In2AlBSb4 (Cm); PET-OMAD-S (machine-learned potential); VRH shear modulus G 23.20 GPa; VRH Young's modulus 60.48 GPa; isotropic Poisson ratio (VRH) 0.303; empirical Vickers hardness estimate 3.503 GPa; vL (polycrystal) 3.863 km s⁻¹; polycrystalline transverse sound velocity 2.053 km s⁻¹
Ca2PtZn3Ga4 (P-4m2), Na substituting for Ca, 1 in 8; HSE12s; DOS within ~0.4 eV of EF 0.334 states/eV per atom
VSiSb (P4/nmm), (100) surface, 3.5 Å film; r2SCAN+SOC; ionisation energy 4.6 eV
scheelite-type BaWO4 (I41/a), Zr substituting for Ba, 1 in 4; DFT-PBEsol; doped-site bond distance d_avg, averaged over the 8 nearest neighbours 2.229 Å; per-atom volume change ΔV/V0 -18.11 %
Mg2Al2Se3Te2 (P-3m1), two-dimensional crystal, 2 layers; GAM; hole effective mass mh* harmonically averaged over directions 0.542 m0
(001)-oriented HfTiAuN surface (Cmcm), 6.4 Å film; TM; DOS within ~0.2 eV of EF 0.620 states/eV per atom
ZrF4, neutral F vacancy in a sheet, 40-atom cell; HSEsol; CBM depth below vacuum 3.5 eV
LiSrP (P63/mmc), neutral P vacancy, 24-atom cell, from the pure elements; MACE-MPA-0 (machine-learned potential); formation energy E_f 3.8 eV